Calculated properties

## CdZnTe2 [Pmc2_1], (110) facet, t_film = 11.5 Å
HSE06 results
mean distance to the closest neighbouring atom: 2.662 Å
geometric slab thickness excluding atomic radii: 9.500 Å
shortest interatomic distance d_min: 2.540 Å